| Formula | Symmetry | Theory | Logarithmic volume derivative of the magnetic moment | B [GPa] |
|---|---|---|---|---|
| Y3MnB7 | Cmcm | DFT (r2SCAN) | 2.67 | 163 |